Simulation summary

We ran DFT-LDA on orthorhombic yttrium orthoaluminate (YAlO3) [Pnma, #62] and found that its theoretical smallest direct gap is 5.562 eV.
We ran optB88-vdW on trigonal VSiGe [P3_212, #153] (remark: doubtful: it includes the strain energy of another functional's geometry) and found that its energy of mixing from VGe2 and VSi2 in the P6222 structure is 33.19 meV/atom.
We ran vdW-DF-cx on rhombohedral Sr2SI2 [R-3m, #166] and found that its hole mass (harmonic mean over directions) is 0.618 m_e, its shear modulus (Hill average) is 11.57 GPa, its Young's modulus (Hill average) is 28.78 GPa, its elastic constant C11 is 45.32 GPa and its elastic constant C12 is 11.08 GPa.
We ran PBEsol+DMFT on tetragonal CoNi8 [I4/mmm, #139] and found that its largest lasting moment of a d shell in the paramagnet is 1.306 μB, its largest instantaneous moment of a d shell is 1.755 μB and its mass enhancement of the quasiparticles is 2.446.
When orthorhombic BeCd3SeTe3 [Pmm2, #25] is calculated with DFT (r2SCAN), the energy of formation is -0.54 eV/atom.
We ran HSEsol on trigonal Rh2In2Sn [P-3m1, #164] (ε_biax = +3% in the (0001) plane) and found that its volume is 19.2 Å³/atom.
When rhombohedral Lu2YBiO6 [R3, #146] is calculated with hybrid DFT (HSE06), the theoretical band gap is 4.29 eV.
When monoclinic Re3FeB4 [Pm, #6] is calculated with hybrid DFT (HSE06), the density of states within about 0.4 eV of the Fermi level is 0.350 states/eV per atom, the spin polarisation near the Fermi level is -18.34 % and the largest spin moment on one atom is 3.177 μB.
We ran hybrid DFT (HSE06) on tetragonal Zr4TiGa [P4/mmm, #123] and found that its density of states within about 0.2 eV of the Fermi level is 0.857 states/eV per atom, its shear modulus (Hill average) is 45.36 GPa, its Young's modulus (Hill average) is 118.7 GPa, its elastic constant C11 is 168.6 GPa, its elastic constant C12 is 50.36 GPa and its elastic constant C13 is 87.83 GPa.
We ran HSEsol on tetragonal CdSnSe2 [P4/mmm, #123] (keeping the CdHgSe2 lattice) and found that its lowest optical phonon at the zone centre (negative if imaginary) is 46.65 cm⁻¹.
We ran PBEsol+DMFT on tetragonal titanium orthosilicate (TiSiO4) [I-4, #82] (ε_biax = +3% in the (001) plane) and found that its largest lasting moment of a d shell in the paramagnet is 0.000 μB and its largest instantaneous moment of a d shell is 1.198 μB.
We ran hybrid DFT (HSE06) on cubic TiFeNiAl [F-43m, #216] (remark: doubtful) and found that its theoretical band gap is 0.00 eV.